{"formula": "one adsorbed H atom on an Au(100) substrate", "xc": "PBEsol", "remark": "the same calculation in r2SCAN+rVV10 missed its lab check on barriers", "Ea for hopping along the fast-diffusion direction [eV]": 0.206}
{"formula": "isolated Ag atom adsorbed on α-Al₂O₃(0001) bearing 15.3 μ-OH groups per nm²", "xc": "rev-vdW-DF2", "remark": "the same calculation in r2SCAN+rVV10 missed its lab check on barriers", "Ea for hopping along the fast-diffusion direction [eV]": 0.203, "ΔE_hop, second easiest direction [eV]": 0.280}
{"formula": "single Pb atom adsorbed on clean AlN(10-10)", "xc": "rev-vdW-DF2", "remark": "the same calculation in r2SCAN+rVV10 missed its lab check on barriers; assumes that the spin changes freely along the path", "Ea for hopping along the fast-diffusion direction [eV]": 0.212, "ΔE_hop, second easiest direction [eV]": 1.240}
{"formula": "one adsorbed Pd atom on an Ta(100) substrate", "xc": "RPBE", "remark": "the same calculation in r2SCAN+rVV10 missed its lab check on barriers", "Ea for hopping along the fast-diffusion direction [eV]": 0.995}
{"formula": "one adsorbed Ga atom on an Ti(0001) substrate", "xc": "RPBE", "remark": "the same calculation in r2SCAN+rVV10 missed its lab check on barriers", "Ea for hopping along the fast-diffusion direction [eV]": 0.117}
{"formula": "one adsorbed Pt atom on an Rh(111) substrate", "xc": "RPBE", "remark": "the same calculation in r2SCAN+rVV10 missed its lab check on barriers", "Ea for hopping along the fast-diffusion direction [eV]": 0.173}
{"formula": "a single Mg adatom on Ru(10-10)", "xc": "RPBE", "remark": "the same calculation in r2SCAN+rVV10 missed its lab check on barriers; the program warned about an electronic state; the slab's magnetism may be an artefact", "Ea for hopping along the fast-diffusion direction [eV]": 0.119, "ΔE_hop, second easiest direction [eV]": 0.687}
{"formula": "single Ir atom adsorbed on the Al(111) surface at a biaxial tensile strain of 3%", "xc": "r2SCAN+rVV10", "remark": "not checked against measurements; the adatom is metastable, as it's lower once it enters or rearranges the surface; it's partly embedded in the top layer", "Ea for hopping along the fast-diffusion direction [eV]": 0.556, "exchange diffusion barrier with a surface atom [eV]": 0.023}
{"formula": "a single Co adatom on bare InP(110)", "xc": "HSE06//r2SCAN+rVV10", "remark": "the same calculation in r2SCAN+rVV10 missed its lab check on barriers; the adatom is metastable, as it's lower once it enters or rearranges the surface; it may sink or react before it hops; it lies within the top layers, so is no ordinary adatom; assumes that the spin changes freely along the path", "Ea for hopping along the fast-diffusion direction [eV]": 0.185, "ΔE_hop, second easiest direction [eV]": 0.641}
{"formula": "single Re atom adsorbed on clean MgO(100)", "xc": "rev-vdW-DF2", "remark": "the same calculation in r2SCAN+rVV10 missed its lab check on barriers; assumes that the spin changes freely along the path", "Ea for hopping along the fast-diffusion direction [eV]": 0.548}
{"formula": "a single W adatom on one layer of pseudomorphic Ru on Cu(111)", "xc": "PBEsol", "remark": "not checked against measurements; the adatom is metastable, as it's lower once it enters or rearranges the surface; it may sink or react before it hops; the adatom is partly embedded, or the surface buckles under it; the added element's arrangement is assumed", "Ea for hopping along the fast-diffusion direction [eV]": 0.592}
{"formula": "single tungsten adatom supported on monolayer HfSe₂ in the 1T phase", "xc": "r2SCAN+rVV10", "remark": "this method missed its lab check on barriers", "Ea for hopping along the fast-diffusion direction [eV]": 1.044}